First-principles data

Ti at the Σ13 symmetric tilt grain boundary of fcc Cu with boundary plane (320) and tilt axis [001], substituting on the most compressed Cu site, one solute atom per 0.69 nm² / r2SCAN meta-GGA (remark: this method missed its lab check) / segregation energy from substitutional solution in bulk copper (negative when the solute is bound) 0.29 eV